Crystal, Symmetry, System, Method, Lattice constant a [Å], Mean distance from the doped site to its 4 nearest neighbours [Å], Change in volume per atom [%]
Si3C5, "P-43m, No. 215", "boron atom occupying a silicon lattice site, 1-in-12 replacement", GGA-PBE, 4.171, 1.725, -2.561